Simulation summary

## Pt4Cu5Ge (P-1), (100)-oriented surface, 8.5 Å film
r2SCAN meta-GGA results
specific surface energy: 1.74 J/m2

## La6CN2 (P-1), (110)-oriented surface, 9.2 Å film
DFT (PBEsol) results
specific surface energy: 0.81 J/m2

## Sc5Ru4Rh (P4/mmm), (110)-oriented surface, 4.5 Å film
DFT (PBEsol) results
specific surface energy: 1.93 J/m2

## zircon-type dysprosium arsenate, (110)-oriented surface, 5.0 Å film
DFT (PBEsol) results
specific surface energy: 0.80 J/m2

## Ir2Co (I4/mmm), (101)-oriented surface, 10.3 Å film
r2SCAN meta-GGA results
specific surface energy: 2.73 J/m2

## Mg2Zn3S4Se (I-4m2), (100)-oriented surface, 5.8 Å film
PBEsol+D3(BJ) results
remark: doubtful: it includes the strain energy of another functional's geometry
specific surface energy: 0.88 J/m2

## Ti2Te (I4/mmm), (110)-oriented surface, 12.3 Å film
r2SCAN meta-GGA results
specific surface energy: 1.10 J/m2

## Rh3Ga (Pmmn), (100)-oriented surface, 8.7 Å film
r2SCAN+SOC results
remark: doubtful: it includes the strain energy of another functional's geometry
specific surface energy: 1.75 J/m2

## Rb2TiF5 (Immm), (100)-oriented surface, 10.0 Å film
HSE06 hybrid DFT results
remark: doubtful: it includes the strain energy of another functional's geometry
specific surface energy: 0.36 J/m2

## CdZnO2 (Cmc21), (010)-oriented surface, 12.6 Å film
BEEF-vdW results
remark: doubtful: it includes the strain energy of another functional's geometry
specific surface energy: 1.06 J/m2

## Nb2W2Mo3 (C2/m), (001)-oriented surface, 7.0 Å film
DFT (PBEsol) results
specific surface energy: 3.66 J/m2

## HfTa2Mn3 (P4/mmm), (110)-oriented surface, 8.6 Å film
r2SCAN meta-GGA results
specific surface energy: 2.44 J/m2

## Sc4C2F (R-3m), (11-20) surface, 8.2 Å film
BEEF-vdW results
remark: doubtful: it includes the strain energy of another functional's geometry
specific surface energy: 1.64 J/m2

## TaSe4 (P4/mcc), (110)-oriented surface, 12.5 Å film
MACE-MPA-0 (machine-learned potential) results
specific surface energy: 0.07 J/m2

## PuPd2Si2 (I4/mmm), (100) surface, 8.1 Å film
MACE-MPA-0 (machine-learned potential) results
remark: not the ground state
specific surface energy: 1.33 J/m2

## In4P3As (R3m), (11-20) surface, 4.2 Å film
r2SCAN+D4 results
remark: doubtful: it includes the strain energy of another functional's geometry
specific surface energy: 0.63 J/m2

## Sc3P2 (Pnma), (010)-oriented surface, 5.6 Å film
r2SCAN+D3(BJ)-ATM results
specific surface energy: 1.92 J/m2

## La4As2TeS (Imma), (110)-oriented surface, 12.2 Å film
HSE06 hybrid DFT results
remark: doubtful: it includes the strain energy of another functional's geometry
specific surface energy: 0.52 J/m2

## rubidium calcium chloride (RbCaCl3) (P4/mbm), (100)-oriented surface, 3.7 Å film
HSE12 results
remark: doubtful: it includes the strain energy of another functional's geometry
specific surface energy: 0.27 J/m2

## MgHfBi (P4/nmm), (100) surface, 10.8 Å film
HSE06 hybrid DFT results
remark: doubtful: it includes the strain energy of another functional's geometry
specific surface energy: 1.13 J/m2

## CsPbTlBr6 (P312), (11-20) surface, 3.8 Å film
r2SCAN meta-GGA results
specific surface energy: 0.11 J/m2

## TaPt (P4/mmm), (110)-oriented surface, 17.8 Å film
r2SCAN meta-GGA results
specific surface energy: 2.76 J/m2

## In3AlAs4 (P3m1), (11-20)-oriented surface, 10.5 Å film
r2SCAN+rVV10 results
specific surface energy: 0.65 J/m2

## TaNi4Ga (C2/m), (010)-oriented surface, 11.7 Å film
HSEsol results
remark: doubtful: it includes the strain energy of another functional's geometry
specific surface energy: 2.61 J/m2